DFT results

Ge2SeTe [R3m] (+3% biaxial strain in the (0001) plane, other dimensions held) was studied in HSE06 hybrid DFT, where its computed energy band gap equals 0.95 eV. As measured, In2S3 (β, I41/amd) has a smallest direct gap of 2.03 eV (300 K, optical). indium sulfide [I4₁md, No. 109] was studied in SCAN+rVV10, where its computed minimum direct band gap equals 2.259 eV. half-Heusler NbIrGe (-1.5% uniaxial strain along [111]) was studied in WC, where its computed minimum direct band gap equals 1.055 eV. Within HSE12, Ag2CdSiSSe3 [Cm] is found to have a wavenumber of the lowest-lying optical phonon at the Brillouin zone centre (negative if imaginary) of 37.12 1/cm. Ga1 Ge1 La1 Zn2 [Imm2, No. 44] was studied in PET-MAD-S 1.6 (machine-learned potential) (remark: without LO-TO splitting), where its maximum zone-center phonon frequency (no LO-TO splitting) equals 213 1/cm. Within r2SCAN meta-GGA, Ca4 O5 Pb1 [I4/m, No. 87] is found to have a volume per atom of 14.6 Å3/atom. Within PBEsol+DMFT, η-manganese(II) nitride [I4/mmm, No. 139] (-2.4% uniaxial strain along [001], other dimensions held) is found to have a largest lasting magnetic moment of any d shell in the paramagnetic regime of 4.096 μB and a largest instantaneous d-electron local moment of 4.217 μB. Al3 Mo1 Pt1 Ti1 [Amm2, No. 38] was studied in DFT (PBEsol) (remark: without LO-TO splitting), where its maximum zone-center phonon frequency (no LO-TO splitting) equals 371 1/cm. Within r²SCAN+rVV10, Ca1 Fe1 Ge2 Ru1 [I4̄m2, No. 119] is found to have a net magnetization of 0.50 μB per atom. Within MACE-MPA-0 (machine-learned potential), Li1 Ni1 Pd6 Pt4 [I4/mmm, No. 139] is found to have a wavenumber of the lowest-lying optical phonon at the Brillouin zone centre (negative if imaginary) of 58.97 1/cm. Cu1 Ta1 [P6̄m2, No. 187] was studied in MACE-MPA-0 (machine-learned potential), where its wavenumber of the lowest-lying optical phonon at the Brillouin zone centre (negative if imaginary) equals 69.42 1/cm. Within DFT (PBEsol), Ge1 Ni1 Y1 [P6₃/mmc, No. 194] is found to have a formation energy from the elements of -0.81 eV/atom. Within HSE06 hybrid DFT, Al1 Cs3 H3 Sb3 Sc2 [R3, No. 146] (remark: without LO-TO splitting) is found to have a maximum zone-center phonon frequency (no LO-TO splitting) of 1618 1/cm. Within r2SCAN meta-GGA, Cd1 Pd1 Pt1 [C2/m, No. 12] (on the lattice of PtPdIn) is found to have a mean nearest-neighbor separation of 2.803 Å and a ⟨dNN⟩ (Cd site, 12-fold coordination) of 2.877 Å. Y3Au3Ag3AlGa2 [Imm2] was studied in DFT (PBEsol), where its electronic DOS in a window of about ±0.4 eV centered on the Fermi energy equals 0.375 states/eV per atom and its frequency of the highest optical mode at Γ in the computed cell equals 226.6 1/cm. Within TM, Ba2 Ir1 O6 Pd1 [Fm3̄m, No. 225] (remark: not the ground state; doubtful: a missing or small moment may come from starting with too little spin, or none) is found to have a net magnetization of 0.00 μB per atom. Within DFT (PBEsol), Ga1 Rh3 [P6₃/mmc, No. 194] is found to have a bulk elastic modulus of 246 GPa. Co1 Rh1 Ta1 Zn1 [I4̄m2, No. 119] (at 10 GPa) was studied in HSE06 hybrid DFT, where its computed energy band gap equals 0.00 eV. Sb1 Ti1 Zn2 [P4/mmm, No. 123] was studied in HISS (remark: without LO-TO splitting), where its maximum zone-center phonon frequency (no LO-TO splitting) equals 233 1/cm. Within PBEsol+U, Bi1 La1 O6 Rh1 [P312, No. 149] is found to have a net magnetization of 0.12 μB per atom. Ga2 S2 Te1 [I4₁md, No. 109] (+3% uniaxial strain along [100]) was studied in N12, where its computed energy band gap equals 2.05 eV. Within DFT (PBEsol), In1 La2 O6 Ti1 [R3̄, No. 148] is found to have a net magnetization of 0.10 μB per atom. Within r2SCAN meta-GGA, LaInSe3 [P21/m] (on the lattice of YInSe3) is found to have an orientationally averaged electronic relative permittivity εr,∞ of 6.155 and a long-wavelength index of refraction (isotropic average) of 2.481. As2 Bi1 Cs1 Zn4 [P4/mmm, No. 123] (at 1.5 GPa) was studied in HSE06 hybrid DFT (remark: doubtful), where its computed energy band gap equals 0.23 eV.